Crystal & Functional & Result \\
\hline
⅔ F + ⅓ Cl on the Si face of 3C-SiC(111) at +2% strain & r2SCAN & ionisation potential I$_{p}$ 7.66 eV \\
Si(111) terminated with 2/3 F and 1/3 H under +1% strain & HSE & ionisation potential I$_{p}$ 6.31 eV; electron affinity χ 5.26 eV \\